DFT results

r2SCAN+U predicts that CaInNpCl6 in P-31c has a mean atoms-in-molecules (AIM) charge on Ca of 1.60 e, a mean atoms-in-molecules (AIM) charge on In of 0.85 e, a mean atoms-in-molecules (AIM) charge on Np of 2.12 e and a mean atoms-in-molecules (AIM) charge on Cl of -0.76 e.
DFT (r2SCAN) gives La2Ag2Si3 in Cmcm a mean atoms-in-molecules (AIM) charge on La of 1.46 e, a mean atoms-in-molecules (AIM) charge on Ag of -0.37 e and a mean atoms-in-molecules (AIM) charge on Si of -0.73 e.
DFT (r2SCAN) gives Lu2Ge2O7 in P-1 a mean atoms-in-molecules (AIM) charge on Lu of 2.27 e, a mean atoms-in-molecules (AIM) charge on Ge of 2.48 e and a mean atoms-in-molecules (AIM) charge on O of -1.36 e.
DFT (r2SCAN) predicts that Fr2KZnF6 in Fm-3m has a mean atoms-in-molecules (AIM) charge on Fr of 0.94 e, a mean atoms-in-molecules (AIM) charge on K of 0.89 e, a mean atoms-in-molecules (AIM) charge on Zn of 1.70 e and a mean atoms-in-molecules (AIM) charge on F of -0.74 e.
r2SCAN+U gives BaPuBr6 in R-3 a mean atoms-in-molecules (AIM) charge on Ba of 1.62 e, a mean atoms-in-molecules (AIM) charge on Pu of 2.13 e and a mean atoms-in-molecules (AIM) charge on Br of -0.62 e.
r2SCAN+rVV10 gives Sr2Eu2Bi2O in I4/mmm a mean atoms-in-molecules (AIM) charge on Sr of 1.40 e, a mean atoms-in-molecules (AIM) charge on Eu of 1.28 e, a mean atoms-in-molecules (AIM) charge on Bi of -1.93 e and a mean atoms-in-molecules (AIM) charge on O of -1.48 e.
r2SCAN+rVV10 gives NbS2 in R-3m a mean atoms-in-molecules (AIM) charge on Nb of 1.83 e and a mean atoms-in-molecules (AIM) charge on S of -0.92 e.
DFT (r2SCAN) gives CsLi2(OH)3 in P2_1/m a mean atoms-in-molecules (AIM) charge on Cs of 0.84 e, a mean atoms-in-molecules (AIM) charge on Li of 0.89 e, a mean atoms-in-molecules (AIM) charge on O of -1.40 e and a mean atoms-in-molecules (AIM) charge on H of 0.52 e.
DFT (r2SCAN) predicts that CaBe2As2 in P-3m1 has a mean atoms-in-molecules (AIM) charge on Ca of 1.42 e, a mean atoms-in-molecules (AIM) charge on Be of 1.57 e and a mean atoms-in-molecules (AIM) charge on As of -2.28 e.
DFT (r2SCAN) predicts that SnTaF7 in P2_1/m has a mean atoms-in-molecules (AIM) charge on Sn of 1.73 e, a mean atoms-in-molecules (AIM) charge on Ta of 3.28 e and a mean atoms-in-molecules (AIM) charge on F of -0.72 e.
DFT (r2SCAN) predicts that V5Al8 in Fmm2 has a mean atoms-in-molecules (AIM) charge on V of 0.20 e and a mean atoms-in-molecules (AIM) charge on Al of -0.13 e.
DFT (r2SCAN) predicts that ScTaAl in P4/nmm has a mean atoms-in-molecules (AIM) charge on Sc of 1.47 e, a mean atoms-in-molecules (AIM) charge on Ta of -0.37 e and a mean atoms-in-molecules (AIM) charge on Al of -1.11 e.
DFT (r2SCAN) predicts that V2Fe2Co in Cmcm has a mean atoms-in-molecules (AIM) charge on V of 0.86 e, a mean atoms-in-molecules (AIM) charge on Fe of -0.49 e and a mean atoms-in-molecules (AIM) charge on Co of -0.76 e.
DFT (r2SCAN) gives YScB4 in Immm a mean atoms-in-molecules (AIM) charge on Y of 1.64 e, a mean atoms-in-molecules (AIM) charge on Sc of 1.60 e and a mean atoms-in-molecules (AIM) charge on B of -0.81 e.
DFT (r2SCAN) predicts that Mn3FeRh12 in P4/mmm has a mean atoms-in-molecules (AIM) charge on Mn of 0.92 e, a mean atoms-in-molecules (AIM) charge on Fe of 0.79 e and a mean atoms-in-molecules (AIM) charge on Rh of -0.30 e.
DFT (r2SCAN) predicts that Ti3Nb in P6_3/mmc has a mean atoms-in-molecules (AIM) charge on Ti of 0.55 e and a mean atoms-in-molecules (AIM) charge on Nb of -1.64 e.
DFT (r2SCAN) gives Ca2NiPd3 in R-3m a mean atoms-in-molecules (AIM) charge on Ca of 1.35 e, a mean atoms-in-molecules (AIM) charge on Ni of -0.29 e and a mean atoms-in-molecules (AIM) charge on Pd of -0.80 e.
DFT (r2SCAN) gives Rb4MgH6 in P4/mnc a mean atoms-in-molecules (AIM) charge on Rb of 0.79 e, a mean atoms-in-molecules (AIM) charge on Mg of 1.65 e and a mean atoms-in-molecules (AIM) charge on H of -0.80 e.
r2SCAN+rVV10 predicts that CsRb2CuO2 in I4/mmm has a mean atoms-in-molecules (AIM) charge on Cs of 0.76 e, a mean atoms-in-molecules (AIM) charge on Rb of 0.79 e, a mean atoms-in-molecules (AIM) charge on Cu of 0.34 e and a mean atoms-in-molecules (AIM) charge on O of -1.33 e.
DFT (r2SCAN) predicts that Zr5RhZn4 in P4/mmm has a mean atoms-in-molecules (AIM) charge on Zr of 1.21 e, a mean atoms-in-molecules (AIM) charge on Rh of -1.71 e and a mean atoms-in-molecules (AIM) charge on Zn of -1.08 e.
r2SCAN+U predicts that Ba2NiPuO6 in Fm-3m has a mean atoms-in-molecules (AIM) charge on Ba of 1.60 e, a mean atoms-in-molecules (AIM) charge on Ni of 1.37 e, a mean atoms-in-molecules (AIM) charge on Pu of 2.56 e and a mean atoms-in-molecules (AIM) charge on O of -1.19 e.
DFT (r2SCAN) predicts that Ti3GaC in Cmmm has a mean atoms-in-molecules (AIM) charge on Ti of 1.24 e, a mean atoms-in-molecules (AIM) charge on Ga of -1.45 e and a mean atoms-in-molecules (AIM) charge on C of -2.27 e.
r2SCAN+rVV10 predicts that Rb2TeS2 in Cmc21 has a mean atoms-in-molecules (AIM) charge on Rb of 0.80 e, a mean atoms-in-molecules (AIM) charge on Te of 0.38 e and a mean atoms-in-molecules (AIM) charge on S of -0.99 e.
DFT (r2SCAN) gives LiBa2TcN4 in P21/m a mean atoms-in-molecules (AIM) charge on Li of 0.88 e, a mean atoms-in-molecules (AIM) charge on Ba of 1.46 e, a mean atoms-in-molecules (AIM) charge on Tc of 1.90 e and a mean atoms-in-molecules (AIM) charge on N of -1.42 e.
DFT (r2SCAN) gives Rb2Tl2PtO6 in C2/m a mean atoms-in-molecules (AIM) charge on Rb of 0.86 e, a mean atoms-in-molecules (AIM) charge on Tl of 1.45 e, a mean atoms-in-molecules (AIM) charge on Pt of 1.63 e and a mean atoms-in-molecules (AIM) charge on O of -1.04 e.
DFT (r2SCAN) gives ScAgSb2 in P4/nmm a mean atoms-in-molecules (AIM) charge on Sc of 1.55 e, a mean atoms-in-molecules (AIM) charge on Ag of -0.13 e and a mean atoms-in-molecules (AIM) charge on Sb of -0.71 e.
DFT (r2SCAN) gives ordered Mg0.75Zn0.25O in R-3m a mean atoms-in-molecules (AIM) charge on Mg of 1.74 e, a mean atoms-in-molecules (AIM) charge on Zn of 1.32 e and a mean atoms-in-molecules (AIM) charge on O of -1.64 e.
DFT (r2SCAN) gives Pt7Ag4 in C2/m a mean atoms-in-molecules (AIM) charge on Pt of -0.12 e and a mean atoms-in-molecules (AIM) charge on Ag of 0.21 e.
DFT (r2SCAN) gives Ba2MgRh4Sb3 in P-4m2 a mean atoms-in-molecules (AIM) charge on Ba of 1.24 e, a mean atoms-in-molecules (AIM) charge on Mg of 1.50 e, a mean atoms-in-molecules (AIM) charge on Rh of -0.92 e and a mean atoms-in-molecules (AIM) charge on Sb of -0.10 e.
DFT (r2SCAN) predicts that Hf3Ti3Sn in P63/m has a mean atoms-in-molecules (AIM) charge on Hf of -0.07 e, a mean atoms-in-molecules (AIM) charge on Ti of 0.60 e and a mean atoms-in-molecules (AIM) charge on Sn of -1.59 e.
DFT (r2SCAN) predicts that Nb2Ni2Ir in P4/mbm has a mean atoms-in-molecules (AIM) charge on Nb of 1.40 e, a mean atoms-in-molecules (AIM) charge on Ni of -0.81 e and a mean atoms-in-molecules (AIM) charge on Ir of -1.18 e.
DFT (r2SCAN) gives HfZrMoNi in F-43m a mean atoms-in-molecules (AIM) charge on Hf of 1.19 e, a mean atoms-in-molecules (AIM) charge on Zr of 1.27 e, a mean atoms-in-molecules (AIM) charge on Mo of -1.29 e and a mean atoms-in-molecules (AIM) charge on Ni of -1.16 e.